DD-RSH-CAM gives substitutional Cr on the Dy site (CrDy) in cubic Dy2O3 (on the 8a site with 6 O neighbours at a mean 2.28 Å) a distance from the Cr atom to its nearest neighbour, O (charge +3) of 1.72 Å, a displacement of the Cr atom from the lattice site (charge +3) of 0.31 Å, a distance from the Cr atom to its nearest neighbour, O (charge +2) of 1.84 Å, a displacement of the Cr atom from the lattice site (charge +2) of 0.17 Å, a distance from the Cr atom to its nearest neighbour, O (charge +1) of 1.92 Å and a displacement of the Cr atom from the lattice site (charge +1) of 0.00 Å.

DFT-r2SCAN gives the Cu-Cl complex formed by replacing two Mo atoms with one Cu and one Cl in Mo (Im-3m) (108-site supercell, 2.98 Å apart, on lattice sites 2.73 Å apart, sharing no host neighbours) a shortest Cl-Mo distance of 2.51 Å and a displacement of Cl off the lattice site of 0.39 Å.

RPBE//r²SCAN+rVV10 predicts that the reaction O-H* + SnMe(NMe2)3 → O-SnMe(NMe2)2* + HNMe2 (first ligand exchange) on hydroxylated α-phase Al2O3(0001) at 15.3 bridging OH per nm² (1.37 nm² cell) (remark: not checked against measurements; includes a rearrangement after desorption; other bonds change too) has a desorption energy of the gaseous product of -1.54 eV.

PBEsol on HSE06 geometries predicts that a Hf–Zr defect pair (HfAl–ZrAl) in AlN (charge 0, spin 1, about Cs symmetry, nucleus: Zr with 5 N at 2.09 to 2.79 Å, part of the defect and with the most spin) (remark: hardly checked against measurements for such a metal; the ground state is unsure; the orbital term is left out, and may be large; the isotropic part lacks core polarization) has an axial ⁹¹Zr hyperfine coupling b (A∥ = a + 2b) of -7.95 MHz.

collision theory for hard spheres 5 Å across predicts that the gas-phase protolysis Hf(N(CH3)2)4 + HCOOH → Hf(N(CH3)2)3(HCOO) + HN(CH3)2 (remark: not checked against measurements; no saddle was found, and the real rate may be far lower) has a log10 of an upper bound on the rate constant in cm³ molecule⁻¹ s⁻¹ (100 °C, high-pressure limit) of -9.5, a log10 of an upper bound on the rate constant in cm³ molecule⁻¹ s⁻¹ (200 °C, high-pressure limit) of -9.4, a log10 of an upper bound on the rate constant in cm³ molecule⁻¹ s⁻¹ (300 °C, high-pressure limit) of -9.4 and a log10 of an upper bound on the rate constant in cm³ molecule⁻¹ s⁻¹ (400 °C, high-pressure limit) of -9.3.

r²SCAN+rVV10 predicts that the reaction La-O + H2 → La-H + H-O of one molecule with one La-O bond in a-La2Si2O7 (at one 2.53 Å bond picked as typical, with the attacked La bonded to 8 O, and the leaving O to 4 La at angles of 93°, 103° and 111° to the bond) (remark: this method missed its lab check on reaction energies; a learned potential made the glass; other bonds change too; the search is unsure in glasses with a metal; counted from a lower form of the glass) has a reaction energy (from the free gas and the empty glass, negative if favourable) of 1.79 eV.

harmonic transition-state theory on r²SCAN+rVV10//rev-vdW-DF2 predicts that the reaction Rh(EtCp)(chd)* → Rh(cyclo[C(CHCH3)CHCHCHCH])(chd)* + H* on Rh(211) precovered with 7.9 O per nm² (1.78 nm² cell, chd: 1,3-cyclohexadiene) (remark: the same calculation in rev-vdW-DF2 missed its lab check on clean surfaces' barriers; the layer rearranges into a higher form than its reference, and a lower one may exist; the slab's lower magnetic state isn't used; may be too fast, as any rise to the separated fragments isn't counted) has a log10 of the reaction probability per collision from the gas (300 °C, if the layer doesn't block it) of 0.0.

r²SCAN with HSE06 band edges predicts that substitutional Gd on the Pb site (GdPb) in orthorhombic PbZrO3 (on the 4h site with 8 O neighbours at a mean 2.73 Å) (remark: this method missed its lab check) has a lowest stable charge of -1 e.

dielectric-dependent r²SCAN hybrid on r²SCAN geometries gives W_C at the 30° Shockley partial in C (Fd-3m) (Burgers vector 1/6⟨112⟩, line along ⟨110⟩, glide plane (111), core structure: glide set, with its core atoms paired along the line, one defect per 10.1 Å of line) (remark: the same calculation in r2SCAN missed its lab check in Si) a binding energy to the dislocation (positive if they attract, Fermi level at mid-gap, charge -2 at the core and 0 in the bulk) of 4.67 eV.

transition-state theory on RPBE gives the isolated Zn adatom on Co(0001) at an A step (square microfacet) (remark: the same calculation in r2SCAN+rVV10 missed its lab check on barriers) a rate per path of hopping along the step's foot (25 °C) of 1.1e+09 s⁻¹, a rate per path of hopping along the step's foot (100 °C) of 5.3e+09 s⁻¹, a rate per path of hopping along the step's foot (250 °C) of 3.2e+10 s⁻¹ and a rate per path of hopping along the step's foot (400 °C) of 8.8e+10 s⁻¹.

DFT-r2SCAN gives hexagonal wurtzite CdS (P6₃mc) containing 2.8×10²⁰ Ga per cm³ on Cd sites, 1.39% of them (periodic array of neutral dopants, at the undoped r2SCAN+rVV10 lattice, no spin-orbit coupling) (remark: the same calculation in HSE06 missed its lab check) a Fermi level above the valence band edge of 2.302 eV, a rise of the absorption edge of 0.730 eV, an optical effective mass of the electrons of 0.307 m_e and a unscreened plasma energy of 1.12 eV.

rev-vdW-DF2 gives As in place of one Ti atom 0.4 Å below the Si/Ti-terminated TiSi(210) surface (axes b < c < a) (remark: this method missed its lab check on pure metals) a substitution energy (As taken from gaseous AsH3 minus 3/2 H2, Ti returned to solid Ti) of 1.05 eV and a segregation energy (from the like site 5.1 Å deep, negative if this site is favored) of -1.99 eV.

DFT-HSE06 predicts that Ag on Mg's site in MgAl2O4 spinel (Fd-3m) has a distance from the Ag atom to its nearest neighbour, O (charge -1) of 2.12 Å and a displacement of the Ag atom from the lattice site (charge -1) of 0.00 Å.

DFT-PBEsol predicts that the band of the bend of OH bonded to two Hf (the highest in wavenumber of 5 such; one mode per cell) at the reacting site after the step O-H* + TiCl4 → O-TiCl3* + HCl on hydroxylated m-HfO2(-111) with 2.3 terminal and 2.3 bridging OH groups per nm² (1.3 nm² cell) (remark: not checked against measurements; the product may have lower forms) has an infrared intensity (per cell, field normal to the surface) of 0.5 km/mol.

r²SCAN+rVV10 gives a parallel bilayer of WSi2N4 with its upper layer shifted 1/6 of the cell's long diagonal from AbBcBbA AbBcBbA stacking (under a vertical pressure of 1 GPa, sites lettered from the bottom, anions in capitals, AbBcBbA BcCaCcB is at 1/3) (remark: not checked against measurements) an energy (enthalpy) relative to AbBcBbA BcCaCcB stacking of 49.58 meV per unit cell, an interlayer spacing between the facing atomic planes of 3.149 Å and an electrostatic potential step (vacuum above minus below) of 35.0 mV.

DFT-r2SCAN gives an In–Si defect pair (InGa–SiGa) in beta-Ga2O3 (C2/m) (charge +1, at a 6-fold site of Ga and a 4-fold site of Ga, C1 symmetry, local vibrational mode: the 2nd highest of 4) (remark: its lab check passed, but had no case like this) a harmonic wavenumber of 903 cm-1, a harmonic wavenumber (³⁰Si in place of ²⁸Si at the defect's Si) of 893 cm-1 and a harmonic wavenumber (¹⁸O in place of ¹⁶O at an O 1.64 Å from the defect's Si) of 887 cm-1.

HSE06+D3(BJ)//r²SCAN+rVV10 predicts that a supported Zn6 cluster on low-cristobalite SiO2(101) covered with OSiMe3 at 2.4 groups/nm² and OH at 2.4 groups/nm² (unreacted with the surface) (remark: the same calculation in r2SCAN+rVV10 missed its lab check; may include a change of the surface itself; an atom lies within the surface; the flat form isn't level) has an energy of the heaped or upright form less the flat-lying form of -0.56 eV.

r²SCAN with semicore states gives a Ga atom (bonded to 4 O at 1.82 to 1.85 Å) in amorphous multicomponent oxide with In, Ga and Zn cations in a mole ratio of 1:1:2 (defect-free, quenched sample 8) (remark: such values missed their lab check; a learned potential made the glass) a quadrupole coupling C_Q of ⁷¹Ga of -9.4 MHz.

r²SCAN molecular dynamics predicts that the recoil ejection of O from the surface of fluorinated anatase TiO2(101), with 5.2 terminal F and 5.2 bridging F per nm² (kick along the outward normal to the O atom, which has 3 O-Ti bonds to the surface and lies 1.99 Å below the highest atom, 1.16 nm² cell at 0 K, one trajectory after a recoil of 11.64 eV) has a rise of the O (at 4.6 fs) of 0.54 Å, a rise of the O (at 9.59 fs) of 1.07 Å, a rise of the O (at 14.62 fs) of 1.51 Å, a rise of the O (at 22.68 fs) of 2.04 Å, a rise of the O (at 32.88 fs) of 2.57 Å and a rise of the O (at 43.87 fs) of 3.00 Å.

transition-state theory with Eckart tunneling on PBE0-D3(BJ)//ωB97X-D3(BJ) predicts that the gas-phase protolysis Ti(CH3)Cl3 + HN(CH3)2 → Ti(N(CH3)2)(CH3)Cl2 + HCl (remark: the same calculation in ωB97M-V missed its lab check on rates) has a log10 of the rate constant in cm³ molecule⁻¹ s⁻¹ (100 °C, high-pressure limit) of -19.9, a log10 of the rate constant in cm³ molecule⁻¹ s⁻¹ (200 °C, high-pressure limit) of -18.7, a log10 of the rate constant in cm³ molecule⁻¹ s⁻¹ (300 °C, high-pressure limit) of -17.9 and a log10 of the rate constant in cm³ molecule⁻¹ s⁻¹ (400 °C, high-pressure limit) of -17.3.

DFT-r2SCAN gives a Zn atom (bonded to 6 O; 3.64 Å from the defect) at an O vacancy holding one H (charge +1; as H on metal; the missing O was bonded to 1 In and 2 Zn; nearest metals Zn at 1.9 Å, Zn at 2.0 Å, In at 2.1 Å, In at 3.3 Å and Ga at 3.4 Å) in amorphous multicomponent oxide with In, Ga and Zn cations in a mole ratio of 3:1:2 (remark: such values missed their lab check; a learned potential made the glass) a quadrupole coupling C_Q of ⁶⁷Zn of 13.5 MHz and a field-gradient asymmetry η of 0.26.

rev-vdW-DF2//r²SCAN+rVV10 predicts that the reaction HfI4* → Hf vacancy + HfI4(g) at a top Hf atom (originally bonded to 6 F) on amorphous HfOF2 (1.39 nm² cell) (remark: not checked against measurements; a state may be metastable; one site of one small amorphous model) has a desorption energy of the etch product of 1.35 eV.

r²SCAN+rVV10 gives a bilayer of GaSe-type GaInS2 (S-In-Ga-S from the bottom) on PtSe2 sliding from AbC AccA to AbC BaaB stacking (sites lettered from the bottom, anions in capitals, strained to a common lattice) (remark: not checked against measurements) an interlayer binding energy (in AbC BaaB stacking) of 16.81 meV/Å², a sliding barrier (out of AbC BaaB stacking) of 17.04 meV per unit cell, a sliding barrier per area (out of AbC BaaB stacking) of 1.439 meV/Å² and a sliding barrier (out of AbC AccA stacking) of 16.72 meV per unit cell.

ωB97X-D3(BJ) predicts that the gas-phase reaction GeH2I2 + HI → GeHI3 + H2 has an activation entropy at 298 K and 1 bar (from separated reactants, singlet path) of -133.0 J/(mol K) and a zero-point contribution to the activation enthalpy (from separated reactants, singlet path) of 0.7 kJ/mol.

PBEsol on HSE06 geometries predicts that a Ca–Ge defect pair (CaY–GeY) in cubic Y2O3 (Ia-3) (charge +2, spin 1, on the Y site with 6 O at a mean 2.28 Å and the Y site with 6 O at a mean 2.28 Å, about C1 symmetry, nucleus: O with 3 Y at 2.25 to 2.35 Å, 4.65 Å from the atom with the most spin) has an isotropic ¹⁷O hyperfine coupling a of -11.0 MHz, an axial ¹⁷O hyperfine coupling b (A∥ = a + 2b) of -43.4 MHz, a quadrupole coupling eQVzz/h of ¹⁷O of -9.97 MHz and a net spin on the atom (in its Voronoi cell) of 0.595 electrons.

LAK on r²SCAN geometries predicts that an H atom (neighbours Ga at 1.61 Å (which has 3 O), Zn at 1.86 Å (3 O); nearest O at 2.65 and 2.72 Å) at an O vacancy holding one H (charge 0; as H on metal; the missing O was bonded to 2 Ga and 1 Zn; nearest metals Ga at 1.7 Å, Zn at 1.9 Å, Ga at 2.3 Å, Zn at 3.0 Å and In at 3.4 Å) in amorphous multicomponent oxide with In, Ga and Zn cations in a mole ratio of 2:1:2 (remark: a learned potential made the glass; it may ionize in a larger cell; this form is never the stable one in HSE06) has a net s spin on the atom (in its PAW sphere) of 0.018 electrons.

rev-vdW-DF2 gives In_6 cluster on 1L-MoSe2 (lowest form found, unreacted with the surface) (remark: the same calculation in r2SCAN+rVV10 missed its lab check; a larger cell may hold a lower, longer shape) a binding energy per atom against isolated adatoms (positive if bound) of 0.59 eV, an energy to detach one atom as an isolated adatom of 0.92 eV, a binding energy per atom against free atoms (positive if bound) of 1.76 eV, an energy to split into adsorbed clusters of 4 and 2 atoms of 1.17 eV and an energy to split into adsorbed clusters of 3 and 3 atoms of 1.69 eV.

DFT-HSE06 gives single Si adatom on a freestanding 1T-HfS2 monolayer (remark: depends on the cell's size; not checked against measurements) a binding energy of the free neutral atom to the sheet (positive if bound) of 1.99 eV.

LAK on r²SCAN geometries predicts that an O atom (bonded to 3 In and 1 Ga; 3.73 Å from the defect) at interstitial H (charge +1; as a hydroxyl; nearest metals In at 2.5 Å, In at 2.7 Å, Ga at 2.7 Å, In at 2.7 Å and In at 2.9 Å) in amorphous In-Ga oxide (In:Ga = 2:1) (remark: such values missed their lab check; a learned potential made the glass) has a quadrupole coupling C_Q of ¹⁷O of 2.48 MHz.

G0W0@ωB97X-D3(BJ)//ωB97X-D3(BJ) predicts that gaseous Cu(NEtMe) (name: (ethylmethylamido)copper) (remark: not checked against measurements) has a binding energy of occupied level 13 (counted from the highest, with levels of like energy grouped) of 18.7 eV, a binding energy of occupied level 14 (counted from the highest, with levels of like energy grouped) of 20.7 eV, a binding energy of occupied level 15 (counted from the highest, with levels of like energy grouped) of 23.4 eV and a binding energy of occupied level 16 (counted from the highest, with levels of like energy grouped) of 26.4 eV.

DFT-r2SCAN gives the polar Pca2₁ phase of Hf0.5Zr0.5O2 with 3.12 cat.% Zn and 3.12 cat.% W (stress-free, one quasi-random Hf15Zr15ZnWO64 cell, uniform polarization reversal through the tetragonal structure) (remark: not checked against measurements; the tetragonal structure is no minimum here, so the path may pass by others) a switching barrier of 50.2 meV per formula unit, an energy of the reversed state relative to the start, with the dopants left in place of -0.1 meV per formula unit and a spontaneous polarization (half the charge switched along c) of 50.6 μC/cm².

HSE06 at r²SCAN's lattice gives N on O's site next to a vacancy of O in alpha-SnO (P4/nmm) (charge +1, C1 symmetry, local vibrational mode: the only one) (remark: its lab check passed, but had no case like this) a harmonic wavenumber of 596 cm-1.